First-principles data

- 2H-WSe2 (P63/mmc) with As on 2.08% of the Se sites (6.7×10²⁰ cm⁻³), bulk layered crystal, periodic array of neutral dopants, at the undoped r2SCAN+rVV10 lattice, no spin-orbit coupling: HSE06 on r2SCAN+rVV10 geometries (remark: not checked against measurements) EV(doped) − EV(undoped) with the host cores aligned 0.122 eV, unfolded spectral weight of the valence band maximum 95 %, VBM weight on As 3.1 %, ΔE_CBM (doped minus undoped, host cores aligned) 0.032 eV, conduction-band-edge spectral weight after doping 99 %, As character at the bottom of the conduction band 0.2 %
- aqueous Si-Ge scission with HF2⁻ as the etching species (SiH(GeH3)(OH)-GeH3 cluster for SiGe), 3 further explicit waters, etchant at 1 mol/L, an alternative to the lowest path found, associative path: r2SCAN-D4/SMD//B3LYP-D4 (remark: this method missed its lab check; ωB97M-V's barriers for Ge and SiGe are far above those from measured etch rates) activation free energy at 25 °C (largest rise from the reactants or any earlier minimum) 54.2 kJ/mol
- a-In-Ga-Zn-O (In:Ga:Zn = 3:1:1) containing an F_i defect, mean over sites, Fermi level at the conduction band minimum, against ½F2: HSE06 (relaxed in HSE06) (remark: a learned potential made the glass; not checked against measurements) formation energy in charge state -1 -2.87 eV
- a-InGaZnO4 (cooling rate 270 K/ps), In atom (bonded to 4 O and 1 H; to 4 O without the defect; 1.97 Å from the defect) at interstitial H (charge -1; as H on metal; nearest metals Ga at 1.7 Å, In at 2.0 Å, In at 2.7 Å, Ga at 3.1 Å and Ga at 3.1 Å): HSE06 on r2SCAN geometries (remark: such values missed their lab check, which had only other elements; a learned potential made the glass; usually not the lowest form at this charge) C_Q(¹¹⁵In) -90 MHz
- AuBr⁻ formation by electron attachment to gas-phase AuBr2 with loss of a neutral bromine atom: CCSD(T)//ωB97X-D3(BJ) (remark: not checked against measurements) thermodynamic energy threshold E_thr at 0 K -0.11 eV
- hydroxylated β-Ga2O3 substrate, (010) face, OH site density 5.8 nm^-2 (terminal) and 5.8 nm^-2 (bridging), reaction O-H* + SnBr4 → O-SnBr3* + HBr (first ligand exchange), 1.37 nm² cell: r2SCAN+rVV10 ZPE correction to the activation barrier, relative to the adsorbed state -0.12 eV, zero-point energy correction to the transition-state energy relative to the separated reactants -0.09 eV, ZPE correction to the adsorption energy of the unreacted adsorbed state 0.03 eV, zero-point correction to ΔE_rxn, from the separated reactants to the separated products -0.13 eV
- first transition state in the aqueous cleavage of the Ge-Ge bond of GeH2(GeH3)-GeH3 (a cluster model of germanium) by water (helped by H3PO4), 3 further explicit waters, etchant at 1 mol/L, direct path with no adduct; at this point: Ge-O forms and Ge-Ge breaks: B3LYP-D4/C-PCM Ge–Ge distance to the leaving group 3.507 Å, unsigned wavenumber of the imaginary mode 136 cm^-1, bond-forming Ge–O distance 1.965 Å, forming bond–leaving group bond angle 167 degrees
- the reaction BHOC(CF3)(CHC(CF3)(O))* → BOC(CF3)(CHC(CF3)(O))* + H* on Ir(111): r2SCAN+rVV10//rev-vdW-DF2 (remark: not checked against measurements) reaction energy at infinite separation of the adsorbed species -0.73 eV